monoclinic ordered Ag₂Sn₀.₅Si₀.₅STe₂ in Cm (uniaxially strained by +1.2% along [010]) was studied in HSE06, where its calculated Eg^dir equals 1.099 eV, its energy difference ΔE with respect to the unstrained lattice equals 0.715 meV per atom and its uniaxial stress (+ tensile, − compressive) equals 0.393 GPa.